Simulation summary

## SrPt3P in C2/m, La substituting for Sr, 1 in 6
hybrid DFT (HSE06) results
remark: doubtful: the cells may differ in a second way, such as a distortion that only some of them made, so their differences needn't come from the stated change
density of states within about 0.4 eV of the Fermi level: 0.260 states/eV per atom

## W4MoS7Se3 in No. 8, neutral tungsten vacancy (site 2 of 4), 30-atom cell, chemical potentials of the pure elements
DFT (r2SCAN) results
remark: doubtful: it includes the strain energy of another functional's geometry
defect formation energy: 5.62 eV